| crystal | symmetry | method | P_s [μC/cm2] | barrier height for polarisation switching, upper bound [meV/atom] | upper limit on the depth of the polar energy well [meV/atom] | upper limit on the intrinsic ferroelectric switching field E_sw [MV/cm] | energy difference ΔE (non-polar reference minus polar structure) [meV/atom] |
|---|---|---|---|---|---|---|---|
| orthorhombic PdGeS | #29 | r2SCAN | 135 | 246 | 246 | 23.8 | 246 |